According to r²SCAN+rVV10, CoCp(CO)2 adsorbed on amorphous Al2O3 with 7.2 F per nm² (adsorbed as the whole molecule, 0.90 per square nanometre) (remark: one small patch, and a learned potential made the glass; the surface is metastable, as it has a lower form; a bond of the surface opens) has a shortest bond from adsorbate O to surface Al of 1.99 Å, a largest change in Co-C bond length on adsorption of -0.042 Å, a largest change in C-C bond length on adsorption of -0.037 Å and a largest change in C-O bond length on adsorption of 0.032 Å.